At the DD-PBE0 on HSE06 geometries level, Mn replacing Ga neighboring Zn replacing Ga in GaN (gallium(III) nitride) (charge 0, spin 3/2, about Cs symmetry, nucleus: Ga with 4 N at 1.93 to 1.97 Å, 3.17 Å from the atom with the most spin, mean of 2 alike) (remark: the isotropic part lacks core polarization) shows an isotropic hf interaction constant a of ⁶⁹Ga of 31.1 MHz and an anisotropic part (A∥ − a_iso)/2 of the ⁶⁹Ga hyperfine interaction of 1.94 MHz.